Computed values

PET-OMat-S (machine-learned potential) run on cubic Zn₄Se₃S (space group Pm3̄m, cubic) finished: highest zone-centre vibration of the computed cell = 176.3 cm⁻¹